Q: What does rev-vdW-DF2 give for Al(2,4-pentanedionato)(CH3)2 adsorbed on the (110) face of Mo (acac: acetylacetonate) (remark: some starts fell apart, so it may be short-lived)?
A: The zero-point energy change on adsorption is -0.11 eV, the net Bader charge on the adsorbate is -1.26 e, the work function change on adsorption (one adsorbate per 1.75 nm²) is -0.60 eV and the highest harmonic wavenumber of the adsorbate is 3065 cm-1.

Q: What does rev-vdW-DF2 give for AlCl3 on Al-terminated θ-CuAl2(001)?
A: The zero-point energy change on adsorption is 0.01 eV, the net Bader charge on the adsorbate is -1.27 e, the work function change on adsorption (one adsorbate per 1.46 nm²) is 0.70 eV and the highest harmonic wavenumber of the adsorbate is 507 cm-1.

Q: What does rev-vdW-DF2 give for the CH3CHNCH3–ScSi(010) adsorption system (scandium/silicon surface termination, Miller indices in the c < a < b setting) (remark: the program warned about an electronic state)?
A: The zero-point energy change on adsorption is -0.03 eV, the net Bader charge on the adsorbate is -1.11 e, the work function change on adsorption (one adsorbate per 1.16 nm²) is 0.30 eV and the highest harmonic wavenumber of the adsorbate is 2969 cm-1.

Task: estimate the rev-vdW-DF2 result for Al(C2H5)2(EtCp) adsorbed on Al/Co-terminated CoAl(110).
Answer: zero-point energy change on adsorption -0.03 eV, net Bader charge on the adsorbate -0.66 e, work function change on adsorption (one adsorbate per 1.6 nm²) -0.73 eV and highest harmonic wavenumber of the adsorbate 3038 cm-1

Q: What does rev-vdW-DF2 give for Al(Me-amd)(CH3)2 adsorbed on Al/Ni-terminated NiAl(110) (Me-amd: N,N'-dimethylacetamidinate)?
A: The zero-point energy change on adsorption is 0.07 eV, the net Bader charge on the adsorbate is -0.38 e, the work function change on adsorption (one adsorbate per 0.94 nm²) is -1.14 eV and the highest harmonic wavenumber of the adsorbate is 3079 cm-1.

Task: estimate the rev-vdW-DF2 result for CH2NH* on Si/Ti-terminated Ti5Si3(0001) (remark: the program warned about an electronic state).
Answer: zero-point energy change on adsorption 0.03 eV, net Bader charge on the adsorbate -1.20 e, work function change on adsorption (one adsorbate per 1.44 nm²) -0.40 eV and highest harmonic wavenumber of the adsorbate 3241 cm-1

Task: estimate the rev-vdW-DF2 result for SiHI3 on Si-terminated tetragonal WSi2(112) (remark: a pose with a barely broken bond is lower; some starts fell apart, so it may be short-lived).
Answer: zero-point energy change on adsorption 0.01 eV, net Bader charge on the adsorbate 0.01 e, work function change on adsorption (one adsorbate per 1.24 nm²) -0.31 eV and highest harmonic wavenumber of the adsorbate 2171 cm-1

Task: estimate the rev-vdW-DF2 result for HI/HfSi(210) (Si termination, lattice parameters b < c < a).
Answer: zero-point energy change on adsorption 0.04 eV, net Bader charge on the adsorbate -0.04 e, work function change on adsorption (one adsorbate per 1.07 nm²) -0.38 eV and highest harmonic wavenumber of the adsorbate 1949 cm-1

Q: What does rev-vdW-DF2 give for CH2CCH2 adsorbed on Pt(111)?
A: The zero-point energy change on adsorption is 0.09 eV, the net Bader charge on the adsorbate is 0.00 e, the work function change on adsorption (one adsorbate per 1.29 nm²) is -0.60 eV and the highest harmonic wavenumber of the adsorbate is 3051 cm-1.

Q: What does rev-vdW-DF2 give for CH3C(CH2)NH2 on Rh(111)?
A: The zero-point energy change on adsorption is 0.05 eV, the net Bader charge on the adsorbate is 0.09 e, the work function change on adsorption (one adsorbate per 1.01 nm²) is -1.29 eV and the highest harmonic wavenumber of the adsorbate is 3414 cm-1.

Q: What does rev-vdW-DF2 give for CH4 adsorbate on Ni-terminated δ-Ni2Si(100) (lattice axes b < a < c)?
A: The zero-point energy change on adsorption is 0.02 eV, the net Bader charge on the adsorbate is 0.01 e, the work function change on adsorption (one adsorbate per 1.05 nm²) is -0.41 eV and the highest harmonic wavenumber of the adsorbate is 3077 cm-1.

Q: What does rev-vdW-DF2 give for the SiH4 adsorbate on a Ni/Si-terminated NiSi(010) slab (bulk axes b < a < c) (remark: some starts fell apart, so it may be short-lived)?
A: The zero-point energy change on adsorption is 0.03 eV, the net Bader charge on the adsorbate is -0.04 e, the work function change on adsorption (one adsorbate per 1.16 nm²) is -0.13 eV and the highest harmonic wavenumber of the adsorbate is 2151 cm-1.